PBEsol ΔSCF on r2SCAN+rVV10 geometries gives a surface Zn atom (bonded to 4 O; 1.3 Å below the adsorbate-free surface's top heavy atom; one of 2 alike) beside the adsorbed product of the step O-H* + InCp → O-In* + CpH on (0001) face of wurtzite-structure ZnO after hydroxylation, carrying 5.6 OH bridges per nm² (at a coverage of 0.92/nm²) (remark: its lab check passed, but had no case like this; the slab has an unscreened polarization field; the slab's own field lowers the top's lines by roughly 0.2 eV against the substrate's; its calibration, in a metal, may not carry over; the product may have lower forms) a Zn 2p3/2 core-level binding energy (CLBE, from the surface's pre-adsorption vacuum level, aligned to one measured peak) of 1024.41 eV.